At the r²SCAN level, O in place of As at the interface of In0.25Ga0.75As on GaAs(001) (1.56×10¹⁴ per cm²) shows a segregation energy from bulk GaAs of -0.32 eV, a segregation energy from bulk In0.25Ga0.75As of 0.05 eV and an energy of partitioning from GaAs into In0.25Ga0.75As of -0.36 eV. At the r²SCAN level, S_Si substitutional impurity at the MoSi2(001)∥Si(110) interface (0.8×10¹⁴/cm²) (remark: the contact is strongly strained; the reference site may not be converged; an idealized interface; this method failed its lab check) shows a dopant segregation energy (interface minus Si bulk) of -1.92 eV and a segregation energy from bulk MoSi2 of -1.64 eV. According to HSE06, interfacial As occupying the P site at the Au(001)/InP(001) contact (1.43×10¹⁴/cm²) (remark: an idealized interface; the same calculation in r2SCAN failed its lab check on Si and Ge) has a segregation energy from bulk InP of -0.06 eV and a Δφ_Bn, doped minus clean interface of 0.00 eV. At the r²SCAN level, Ga in place of Ge or Si at the interface of NiSi0.5Ge0.5(10-1) on Si0.5Ge0.5(111) (1.88×10¹⁴ per cm²) (remark: an idealized interface; this method failed its lab check) shows a segregation energy from bulk Si0.5Ge0.5 of -0.91 eV, a segregation energy from bulk NiSi0.5Ge0.5 of -0.22 eV, an energy of partitioning from Si0.5Ge0.5 into NiSi0.5Ge0.5 of -0.69 eV and a Δφ_Bn, doped minus clean interface of 0.12 eV. At the r²SCAN level, interfacial S occupying the As site at the Pd(001)/GaAs(001) contact (1.56×10¹⁴/cm²) (remark: the reference site may not be converged; an idealized interface; this method failed its lab check on Si and Ge) shows a segregation energy from bulk GaAs of -1.14 eV. At the r²SCAN level, an interstitial H atom at the Si0.75Ge0.25-on-Si(110) interface (0.6×10¹⁴/cm²) (remark: the alloy is an ordered stand-in) shows a dopant segregation energy (interface minus Si bulk) of -0.01 eV and a segregation energy from bulk Si0.75Ge0.25 of -0.01 eV. According to HSE06, interfacial boron impurity on silicon lattice sites, epitaxial CoSi2(111) on Si(111), type A (1.95×10¹⁴/cm²) (remark: another sort of site lies lower; a nearly equal site gives another shift; the contact is strongly strained; the reference site may not be converged; a lone dopant may differ; an idealized interface; the same calculation in r2SCAN failed its lab check) has a dopant segregation energy (interface minus Si bulk) of -0.59 eV, a segregation energy from bulk CoSi2 of -0.84 eV and an E(impurity in CoSi2) − E(impurity in Si) of 0.25 eV. At the r²SCAN level, Al in place of Ge or Si at the interface of Ge on Si0.25Ge0.75(001) (0.79×10¹⁴ per cm²) (remark: the alloy is an ordered stand-in) shows a segregation energy from bulk Si0.25Ge0.75 of -0.13 eV and a dopant segregation energy (interface minus Ge bulk) of 0.03 eV. At the r²SCAN level, a substitutional Sn impurity (Ga or In site) at the In0.5Ga0.5P/GaAs(001) interface (0.78×10¹⁴/cm²) shows a segregation energy from bulk GaAs of -0.04 eV and a segregation energy from bulk In0.5Ga0.5P of -0.12 eV. At the r²SCAN level, Be in place of Ga or In at the interface of In0.5Ga0.5As on InP(001) (1.43×10¹⁴ per cm²) shows a segregation energy from bulk InP of -0.25 eV, a segregation energy from bulk In0.5Ga0.5As of 0.01 eV and an energy of partitioning from InP into In0.5Ga0.5As of -0.27 eV. According to r²SCAN, B_Si substitutional impurity at the NiSi(101)∥Si(111) interface (1.95×10¹⁴/cm²) (remark: an idealized interface; this method failed its lab check) has a dopant segregation energy (interface minus Si bulk) of -0.69 eV, a segregation energy from bulk NiSi of -1.05 eV and an E(impurity in NiSi) − E(impurity in Si) of 0.36 eV. According to HSE06, O in place of C at the interface of TiC(111) on 4H-SiC(000-1) (3.05×10¹⁴ per cm²) (remark: a lone dopant may differ; an idealized interface; the same calculation in r2SCAN failed its lab check on Si and Ge) has a segregation energy referenced to the 4H-SiC interior (negative favours the interface) of -2.73 eV, a segregation energy from bulk TiC of 1.25 eV, a ΔE_part (4H-SiC → TiC) of -3.98 eV and a Δφ_Bn, doped minus clean interface of 0.15 eV. According to HSE06, Bi_Si substitutional impurity at the WSi2(110)∥Si(001) interface (1.12×10¹⁴/cm²) (remark: the reference site may not be converged; an idealized interface; the same calculation in r2SCAN failed its lab check) has a dopant segregation energy (interface minus Si bulk) of -0.97 eV, a segregation energy from bulk WSi2 of -3.65 eV and an E(impurity in WSi2) − E(impurity in Si) of 2.69 eV. According to r²SCAN, substitutional Pt on the Ti site at the C49-TiSi2(010)/Si0.5Ge0.5(001) interface (0.81×10¹⁴/cm²) (remark: another sort of site lies lower; an idealized interface; this method failed its lab check) has an E_seg (bulk C49-TiSi2 → interface) of -2.37 eV. At the HSE06 level, Bi substituting for Si at the interface between GaP and the Si(001) substrate (1.69×10¹⁴/cm²) shows a dopant segregation energy (interface minus Si bulk) of 0.04 eV. According to r²SCAN, Al in place of Si at the interface of SiO2 on Si(001), graded model (1.69×10¹⁴ per cm²) (remark: an idealized interface; this method failed its lab check) has a dopant segregation energy (interface minus Si bulk) of -0.90 eV.